Calculations on a (110) slab of InCuAuY (F-43m) (7.1 Å thick) with HSE06 yield a vacuum work function of 3.81 eV.
With r2SCAN+rVV10, we obtain for WNi4 (I4/m) an electronic density of states near the Fermi level (within about 0.2 eV) of 0.867 states/eV per atom.
With r2SCAN, we obtain for a (001) slab of wolframite-type TaGaO4 (12.4 Å thick) an ionization potential (IP) of 7.18 eV.
With r2SCAN+SOC, we obtain for a Pb_Bi center in BiSn3Cu4 (Pmm2) (1 out of 4) an electronic density of states near the Fermi level (within about 0.4 eV) of 0.342 states/eV per atom.
Calculations on Cu substituting for V (6-fold site) in V3B2 (P4/mbm) (8.33% Cu) with HSE06 yield an electronic density of states near the Fermi level (within about 0.4 eV) of 0.296 states/eV per atom.
With MACE-MPA-0 (machine-learned potential), we obtain for GaInNSb (Pmn21) (remark: without LO-TO splitting) a top zone-centre optical mode of 437 cm⁻¹.
Calculations on the (100) surface of CrB-type NbB (Cmcm) (6.6 Å film) with r2SCAN+D3(BJ)-ATM yield a vacuum work function of 4.09 eV. Experimentally, NbB (Cmcm) has a work function of 3.58 eV (extrapolated to 0 K from linear high-temperature dependence).
Calculations on an O_i[0] center in Nb2Ti2BaO6 (P4/mmm) (33-atom cell, chemical potentials of the pure elements) with PBEsol yield a formation enthalpy of -3.38 eV.
Calculations on a (001) slab of CrNaF6 (Fm-3m) (8.1 Å thick) with PBEsol yield an electronic density of states near the Fermi level (within about 0.2 eV) of 0.980 states/eV per atom, a spin polarization near the Fermi level of 100 % and a largest atomic spin magnetic moment of 0.849 Bohr magnetons.
With r2SCAN, we obtain for Nb substituting for Hf in HfPdSi (Pnma) (1 in 8) a cell parameter a of 6.536 Å, a unit-cell edge length b of 3.868 Å, a c lattice constant of 7.543 Å, a mean dopant–neighbour distance over the 15 closest atoms of 3.015 Å and a ΔV/V (per-atom volumes) of -0.802 %.
With PBEsol, we obtain for SnAg2S2Te (Cmc21) a frequency of the lowest Γ-point optical mode (negative values denote imaginary frequencies) of 21.66 cm⁻¹.
Calculations on a (110) slab of CrScO4 (I41/amd) (9.5 Å thick) with r2SCAN yield a surface energy of 0.78 J/m^2.
With optB88-vdW, we obtain for an Ag_Na center in Au3LiNa2 (P63/mmc) (1 out of 12) an electronic density of states near the Fermi level (within about 0.4 eV) of 0.246 states/eV per atom.
Calculations on a (111)-cut slab of GaRh3 (t ≈ 13 Å, outermost Ga atoms replaced with Pt) with HSE12s yield an electronic density of states near the Fermi level (within about 0.2 eV) of 0.561 states/eV per atom.
With WC, we obtain for Ba substituting for Na in NaC (Immm) (1 in 16) (remark: doubtful: it includes the strain energy of another functional's geometry) a ΔE_sub of 0.53 eV.
Calculations on a S_Sn[0] center in HgSn2S3 (I4/mmm) (supercell of 30 atoms) with r2SCAN yield an electronic density of states near the Fermi level (within about 0.4 eV) of 0.309 states/eV per atom.
Calculations on a (010)-cut slab of Ga2PSb (~7 Å slab cut parallel to {11-20} of the hexagonal parent structure, with In occupying the outermost Ga sites) with HSE06 yield a theoretical band gap of 0.00 eV.
With HSE06, we obtain for the (100) surface of CoNi3 (Imm2) (4.9 Å film) (remark: doubtful: the run may have ended in a false, metastable or unconverged electronic or spin state) an electronic density of states near the Fermi level (within about 0.2 eV) of 0.168 states/eV per atom, a spin polarization near the Fermi level of 18.77 % and a largest atomic spin magnetic moment of 2.193 Bohr magnetons.
With PBEsol, we obtain for a Sn_Zr center in ZrHf4C4N (R3m) (1 out of 4) an electronic density of states near the Fermi level (within about 0.4 eV) of 0.172 states/eV per atom.
Calculations on Au5Ta (P-62m) with PBEsol yield an electronic density of states near the Fermi level (within about 0.2 eV) of 0.370 states/eV per atom, a G_Hill of 52.73 GPa, an E_VRH of 145.2 GPa, a C11 of 295.8 GPa, a C12 of 170.3 GPa and a C13 of 137.5 GPa.
With PET-OMat-S (machine-learned potential), we obtain for a Co_Ir center (site 2 of 2) in Ir3MoZr4 (I4/mmm) (1 out of 12) a ΔE_sub of 1.07 eV.
With r2SCAN-L, we obtain for a (110)-cut slab of Ga2NP (approximately 9 Å thick, indexed in the unit cell of the ordered structure) an ionization potential (IP) of 5.42 eV.
Calculations on UPAs (P4/nmm) with PBEsol yield a net magnetization of 0.41 μB/atom.
Calculations on a (10-10) slab of Ni3Co8Fe (P-31m) (3.7 Å thick) with HSE06 (remark: doubtful: the run may have ended in a false, metastable or unconverged electronic or spin state) yield a vacuum work function of 4.00 eV.